Compound	Case	Method	Remark	Result
wurtzite GaN with 8.33% Zn and 8.33% Si on the cation sublattice	(0001)-oriented film at -2% epitaxial strain, biaxial, one Ga40Zn4Si4N48 special quasirandom structure, uniform switching through the hexagonal layered (h-BN-type) phase	DFT-r2SCAN	the same calculation in r2SCAN+rVV10 missed its lab check; real films switch at far lower fields	homogeneous-switching coercive field from the path's steepest slope, forward 51.3 MV/cm; Ec,int from the path's maximum slope, backward direction 53.5 MV/cm
Hf0.5Zr0.5O2 in the polar orthorhombic Pca2_1 phase	biaxially strained (+2%) (101) film, single Hf16Zr16O64 SQS, coherent polarization reversal, O-crossing path through Pbcm (cation planes traversed)	DFT-PBEsol	not checked against measurements	switching barrier Eb 182.5 meV per formula unit; Ps = ΔP/2 along the c axis 70.1 μC cm⁻²
As_S-doped HfS2 (P-3m1) at 1.04% site fraction, 3.1×10²⁰ As/cm³	ordered uncharged dopants in a bulk layered crystal, r2SCAN+rVV10-optimized lattice of the undoped material, spin-orbit effects ignored	LAK on r2SCAN+rVV10 geometries	not checked against measurements; the valence band edge is ill-defined	doping-induced shift of the lowest level of the split valence band edge (minority spin) -0.076 eV; spectral weight of the lowest-energy component of the split valence band maximum in the minority-spin channel 57 %; energy shift on doping of the second-lowest component of the split valence band maximum in the minority-spin channel 0.050 eV; share of the valence-band-edge spectral weight in its second-lowest split component (minority spin) 27 %; shift on doping of the third-lowest level into which the valence band edge splits, minority spin 0.941 eV; spectral weight of the third-lowest level into which the valence band edge splits, minority spin 9 %
AlP (F-43m) with Si replacing 1.56% of the Al atoms (3.8×10²⁰ cm⁻³)	neutral dopants in a periodic supercell, undoped r2SCAN lattice parameters, without SOC	HSE06 on r2SCAN geometries	this method missed its lab check	computed bandgap shift of the undoped host with the same number of added electrons and a uniform compensating background -0.024 eV; optical effective mass of the undoped host with the same number of electrons added in a jellium background 0.371 m0; intraband plasma frequency of the pure host at equal electron doping with a homogeneous neutralizing background 1.19 eV